{"compound": "Ge₅S₃Se₂", "space_group": "Imm2, #44", "method": "MACE-MPA-0 (machine-learned potential)", "remark": "without LO-TO splitting", "highest phonon wavenumber at q = 0 (without LO–TO splitting) [cm-1]": 218}
{"compound": "BaTiO3", "space_group": "Pm-3m", "system": "on the lattice of PbTiO3", "measured": "unstrained BaTiO3 (cubic perovskite, Pm-3m): bulk modulus = 200 GPa", "method": "MACE-MPA-0 (machine-learned potential)", "bulk elastic modulus [GPa]": 208}
{"compound": "Mg4PbSiO8", "space_group": "F-43m", "system": "+3% biaxial strain in the (111) plane, other dimensions held", "method": "HSE06@PBE", "computed direct gap E_g,dir [eV]": 2.995}
{"compound": "tetragonal CsO₂", "system": "under 2 GPa", "method": "PBE", "ρλ figure of merit for basal-plane transport [10⁻¹⁶ Ω m²]": 22.18, "product of resistivity and electron mean free path along the c direction [10⁻¹⁶ Ω m²]": 7.968}
{"compound": "Ta₂MoIn", "space_group": "Fm-3m, #225", "method": "PBE", "density of states at the Fermi level [states/eV per atom]": 1.601, "mean Fermi velocity ⟨v_F⟩ [10⁵ m/s]": 2.171}
{"compound": "Tl₂Y₂S₃O", "space_group": "Pm, #6", "system": "in the unit cell of K₂Y₂S₃O", "method": "r2SCAN", "electron effective mass m* [m_e]": 0.66}
{"compound": "SiSn", "space_group": "Pm, #6", "method": "BLYP", "remark": "doubtful: it includes the strain energy of another functional's geometry", "formation energy per atom [eV atom⁻¹]": 0.24}
{"compound": "GeSi₃", "space_group": "R3m, #160", "system": "under 1 GPa", "method": "PBEsol", "(V − V_0)/V_0 [%]": -1.103}